Calculated properties

| formula | system | theory | remark | result |
|---|---|---|---|---|
| fluorinated anatase TiO2(001), with 4.7 terminal F per nm² | etch step HF(g) → F (on 1 Ti) + H (on 1 O), with the surface's Ti-F formed (HF splitting its H-F bond, starting over Ti and O), 1.28 nm² cell | ωB97M-V//r2SCAN+rVV10 | not checked against measurements; other bonds change too | energy change for the same dissociation on going from isolated reactants to the most stable product identified (whose bonding need not match the equation) -1.00 eV |
| bare InP(110) | etch step *PH + HCl(g) → Cl (on 1 In) + *PH-H (HCl splitting its H-Cl bond; once the site has reacted with 1 HCl), 1.47 nm² cell | HSE06-D3(BJ)//r2SCAN+rVV10 | not checked against measurements; other bonds change too | energy change for the same dissociation from isolated reactants to the lowest-energy product found, in any bonding arrangement -0.64 eV |
| bare Re(0001) | etch step CCl4(g) → CCl3 (on 2 Re) + Cl (on 3 Re), where the CCl3 is held only through its Cl, with no bond from its C to the surface (CCl4 breaking its C-Cl bond), 1.05 nm² cell | RPBE//r2SCAN+rVV10 | not checked against measurements | energy change for the same dissociation on going from isolated reactants to the most stable product identified (whose bonding need not match the equation) -1.85 eV |
| clean a-HfO2 | etch step *HfBr + HBr(g) → *HfBr-Br + H (on 1 O) (HBr splitting its H-Br bond; once the site has reacted with 1 HBr), 1.19 nm² slab cell | HSE06-D3(BJ)//r2SCAN+rVV10 | not checked against measurements; one patch of a glass that a learned potential made; other bonds change too | energy change for the same dissociation on going from isolated reactants to the most stable product identified (whose bonding need not match the equation) -0.63 eV |
| bare InAs(110) | etch step *InCl + Cl2(g) → *InCl-Cl + Cl (on 1 As), where Cl is shared with In (Cl2 splitting its Cl-Cl bond; once the site has reacted with 1 Cl2), 1.57 nm² cell | RPBE//r2SCAN+rVV10 | not checked against measurements; other bonds change too | energy change for the same dissociation on going from isolated reactants to the most stable product identified (whose bonding need not match the equation) -1.72 eV |